Computed values

θ-tantalum mononitride by GGA-PBEsol => C33 861.6 GPa, C44 256.7 GPa, Poisson's ratio from the Hill-averaged bulk and shear moduli 0.215, polycrystalline longitudinal sound velocity 6.820 km/s, polycrystalline transverse sound velocity 4.110 km/s, Debye temperature from elastic wave velocities 615.5 K